Calculated properties

[r2SCAN+rVV10] Tl3GaSb4 (space group Cm): V/N = 31 Å^3/atom